Calculated properties

Compound; Space group; System; Functional; Defect formation energy [eV]
YAl3O6; R3; neutral Al vacancy (site 2 of 3), 40-atom cell, from the pure elements; MACE-MPA-0+D3(BJ) (machine-learned potential); 10.66
Zn3SeTe2; Cmc21; neutral Zn vacancy defect (Vac_Zn) (site 1 of 3), 24-atom cell, chemical potentials of the pure elements; DFT (PBE); 2.27
rutile IrO2; -; neutral O vacancy defect (Vac_O), in the iridium-rich limit, using a cell of 24 atoms; DFT (PBE); 2.09
CuZnO2; P3m1; neutral Zn vacancy, 36-atom cell, from the pure elements; DFT (PBEsol); 4.17